Simulation summary

We ran GLLB-SC on tetragonal lead titanate (P4mm, No. 99) (external pressure of 4 GPa) (remark: doubtful) and found that its CBM effective mass is 0.94 m₀.

We ran GFN1-xTB (tight binding) on zinc-blende gallium arsenide (F-43m, No. 216) (-1% isotropic strain within the (110) plane) and found that its strain energy is 1.567 meV per atom and its avg. in-plane stress (+ = tension) is -1.061 GPa.

We ran PET-OMAD-S (machine-learned potential) on Zr5Al2C3 (R-3m, No. 166) and found that its elastic stiffness c44 is 84.16 GPa.

When HfTa2N3 (P-3m1, No. 164) is calculated with PET-MAD-S 1.6 (machine-learned potential), the Voigt–Reuss–Hill shear modulus is 99.71 GPa, the Hill Young's modulus E_H is 264.5 GPa, the elastic stiffness c11 is 380.1 GPa, the elastic stiffness c12 is 164.8 GPa, the elastic stiffness c13 is 209.3 GPa and the elastic stiffness c33 is 357.7 GPa.

When WSe3 (tungsten triselenide) (P-1, No. 2) is calculated with PET-OMAD-S (machine-learned potential), the cell volume per atom is 22.1 Å3/atom.

When WMo7N8 (Cm) (at 3 GPa) is calculated with DFT (PBE), the a-axis length is 9.933 Å, the cell parameter along the b axis is 5.714 Å, the cell parameter along the c axis is 5.658 Å, the density is 10.01 g/cc, the ⟨d_NN⟩ is 2.148 Å and the minimum first-shell coordination distance d_min of W is 2.166 Å.

When MoCr2Si6 (C222) (+1% biaxial strain in the (010) plane) is calculated with MS2, the theoretical smallest direct gap is 0.803 eV.

When Au2SiP2 (Cmcm, No. 63) (external pressure of 1.5 GPa) is calculated with DFT-LDA, the N(E) within ~0.2 eV of E_F is 0.308 states/eV per atom.

We ran MACE-MPA-0 (machine-learned potential) on CaF2-type nickel disilicide (-2.25% uniaxial deformation along [110], cell otherwise fixed) (remark: without LO-TO splitting) and found that its top zone-centre optical mode is 292 cm^-1.

When In2PBr (Pmn21, No. 31) (-1.5% uniaxial deformation along [100]) is calculated with HSE06@PBE (remark: doubtful: the k-points may have missed a band edge, or a crossing of bands), the theoretical band gap E_g is 0.71 eV.

When HfMoN2 (P-3m1) is calculated with DFT (PBE), the formation energy from the elements is -0.79 eV per atom.

When Y2TaNbO8 (C2) (-3% uniaxial strain along [010]) is calculated with MACE-MPA-0 (machine-learned potential), the cell volume per atom is 12.5 Å3/atom.

We ran DFT (PBEsol) on In4As3P (P-43m) and found that its Voigt–Reuss–Hill shear modulus is 27.39 GPa, its Hill Young's modulus E_H is 71.05 GPa, its elastic stiffness c11 is 82.13 GPa, its elastic stiffness c12 is 46.42 GPa, its elastic stiffness c44 is 36.49 GPa and its Poisson's ratio (Voigt–Reuss–Hill average) is 0.297.

When Pt3Ni (Pm-3m, No. 221) (fixed Fe3Ni cell) is calculated with DFT (PBE), the ⟨d_NN⟩ is 2.542 Å and the average distance from the Pt site to its 12 nearest neighbors is 2.542 Å.

When YSc6InN8 (C2/m, No. 12) (+0.8% uniaxial deformation along [001]) is calculated with SevenNet-0 (machine-learned potential), the cell volume per atom is 12.2 Å3/atom.

When Y4P2Te3 (P-43m, No. 215) is calculated with hybrid DFT (HSE06), the theoretical band gap E_g is 0.67 eV.